Computed values

Q: What does r²SCAN give for the (101̄0) surface of LiFeAlH₆ (space group P31c, No. 159) (treated as non-magnetic)?
A: The ionization potential is 4.03 eV.

Q: What does r²SCAN give for FeAl (space group P2₁/m, No. 11)?
A: The lead of parallel spins over the best other order is -19.2 meV per magnetic atom.

Q: What does r2SCAN+rVV10 give for ScInHfS₅ (space group Cm, No. 8)?
A: The formation energy is -1.54 eV per atom.

Q: What does HSE06 give for MgCdGe₂P₄ (space group Pc, No. 7)?
A: The volume is 22.3 Å³ per atom.